Calculated properties

The reaction GaCl3 → GaCl2* + Cl* at a full inhibitor layer of aniline (bound by aniline → C6H6N* + ½ H2; 4.5 per nm²) on bare (100) face of TiN (cell footprint 1.78 nm², gas pressure set to 10 Pa) was studied in transition-state theory on rev-vdW-DF2//r²SCAN+rVV10 (remark: not checked against measurements; from a constrained structure, not a true saddle; its electronic state is in doubt; other bonds change too; the product can fall back, so it assumes a further step that takes 1 s; the top may be a constrained point on the way into the layer; with estimated vibrations), where its log₁₀ of the net reaction rate per surface site (s⁻¹) at 150 °C, side reactions ignored equals -11.9, its log₁₀ of the net reaction rate per surface site (s⁻¹) at 250 °C, side reactions ignored equals -12.0 and its log₁₀ of the net reaction rate per surface site (s⁻¹) at 350 °C, side reactions ignored equals -12.1. Within transition-state theory on HSE06-D3(BJ)//r²SCAN+rVV10, the reaction O-H* + HfCp(OMe)3 → O-Hf(OMe)3* + CpH (HfCp(OMe)3 = (cyclopentadienyl)trimethoxohafnium) at a full inhibitor layer of aniline (bound by aniline + OH* → C6H6N* + H2O; 4.2 per nm²) on amorphous HfO$_2$ with 6.7 OH/nm² (cell footprint 1.19 nm², gas pressure set to 10 Pa) (remark: not checked against measurements; from a constrained structure, not a true saddle; one patch of a glass that a learned potential made; with estimated vibrations) is found to have a log10 of the rate constant from the adsorbed state in s⁻¹ at 250 °C of -29.4. Within r²SCAN+rVV10, bis(1-dimethylamino-2-propoxo)copper adsorbed on a full inhibitor layer of (dimethylamino)trimethylsilane (bound by SiMe3(NMe2) + H* → SiC3H9* + C2H7N; 2.8 per nm²) on amorphous SiO$_2$ with 4.1 OH/nm² (supercell area of 1.45 nm²) (remark: not checked against measurements; crowded by its periodic images; one patch of a glass that a learned potential made; the slab has a lower form) is found to have an E$_{ads}$ of the molecule (negative = bound) of -0.70 eV. The reaction TiBr4 → TiBr3* + Br* at a full inhibitor layer of aniline (bound by aniline → C6H6N* + ½ H2; 5.4 per nm²), less one molecule per cell, on bare Cu(111) slab (supercell area of 1.48 nm²) was studied in optB88-vdW//r²SCAN+rVV10 (remark: not checked against measurements; includes a rearrangement of the surface; the inhibitors move aside, over an unknown barrier), where its adsorbed-product state energy with respect to the isolated reactants equals -0.20 eV. The reaction Ru(EtCp)2 → C14H17Ru* + H* (by C-H scission; Ru(EtCp)2 = bis(ethylcyclopentadienyl)ruthenium) at a full inhibitor layer of aniline (bound by aniline → C6H6N* + ½ H2; 3.3 per nm²) on bare Ru(10$\bar{1}$0) slab (cell footprint 0.92 nm², gas pressure set to 10 Pa) was studied in transition-state theory on r²SCAN+rVV10 (remark: not checked against measurements; crowded by its periodic images; r2SCAN+rVV10's magnetism here may be an artefact; the inhibitors move aside, over an unknown barrier; with estimated vibrations), where its Arrhenius E$_a$ of the reaction from the adsorbed state at 250 °C equals 2.04 eV, its log₁₀ of the Arrhenius prefactor for the surface reaction starting from the adsorbed state, in s⁻¹, at 250 °C equals 13.6 and its log10 of the rate constant from the adsorbed state in s⁻¹ at 250 °C equals -6.0. Within rev-vdW-DF2//r²SCAN+rVV10, HfCl4 adsorbed on a full inhibitor layer of CF3C2H4SH (bound by CF3C2H4SH → C3H4SF3* + ½ H2; 6.1 per nm²), less one molecule per cell, on bare W(110) slab (supercell area of 1.48 nm²) (remark: not checked against measurements; the reference layer relaxed to a lower form) is found to have an E$_{ads}$ of the molecule (negative = bound) of -0.30 eV. Within rev-vdW-DF2//r²SCAN+rVV10, the reaction HfCl4 → HfCl3* + Cl* at a full inhibitor layer of aniline (bound by aniline → aniline*; 0.9 per nm²) on a-Al$_2$O$_3$ surface covered with fluorine at 7.2 atoms/nm² (supercell area of 1.11 nm²) (remark: not checked against measurements; in the adsorbed product the ligand only bridges to the surface; one patch of a glass that a learned potential made; the slab has a lower form) is found to have an adsorbed-product state energy with respect to the isolated reactants of -1.06 eV. Within rev-vdW-DF2//r²SCAN+rVV10, the reaction [C8H17O3P]H* + MoO2Cl2 → [C8H17O3P]MoO2Cl* + HCl at a full inhibitor layer of octylphosphonic acid (bound by OctPO3H2 + NH2* → PC8H18O3* + NH3; 4.3 per nm²), less one molecule per cell, on amorphous Si$_3$N$_4$ with 4.3 NH$_2$ and 4.3 NH per 100 Å² of surface (supercell area of 1.16 nm²) (remark: not checked against measurements; an unconfirmed saddle; its edge-sharing tetrahedra may be unusually reactive; one patch of a glass that a learned potential made; the reference layer relaxed to a lower form; the slab has a lower form) is found to have a ΔE$_{TS}$ (vs. separated reactants) of 0.20 eV and an activation barrier from the adsorbed state of 0.64 eV. Within HSE06-D3(BJ)//r²SCAN+rVV10, the reaction [C6H6N]* + Ru(EtCp)2 → EtCp* + [C6H6N]Ru(EtCp) (Ru(EtCp)2 = bis(ethylcyclopentadienyl)ruthenium) at a full inhibitor layer of aniline (bound by aniline + OH* → C6H6N* + H2O; 3.6 per nm²), less one molecule per cell, on Co native oxide surface model: wurtzite CoO(0001), 5.7 OH/nm², all bridging (supercell area of 1.40 nm²) (remark: not checked against measurements) is found to have a net reaction energy with reactants and products at infinite separation of 2.96 eV.